InGaAlBSb4 [Pm] by r²SCAN -> average distance from Al to its 4 nearest neighbors 2.640 Å, average distance from B to its 4 nearest neighbors 2.429 Å
In₂AlGaPAs₃ [Cm, no. 8] by HSE06 -> average distance from Al to its 4 nearest neighbors 2.459 Å, average distance from Ga to its 4 nearest neighbors 2.464 Å